Computed values

Nb$_{2}$TaN$_{3}$ in Imm2
functional: TM
density of states within about 0.4 eV of the Fermi level: 0.116 states/eV per atom

CoGe (cobalt monogermanide) in Pnma, (001) face, 6.0 Å slab
functional: r²SCAN
mean distance to the nearest neighbour: 2.313 Å
distance between the film's outermost nuclei: 5.136 Å
shortest distance between two atoms: 2.301 Å

Fe3B2 in P4/mbm
functional: GGA-PBEsol
formation energy: -0.4 eV per atom

SrGeN$_{2}$ in I$\bar{4}$2d, (110) face, 4.0 Å slab
functional: HSE
ionization energy: 4.3 eV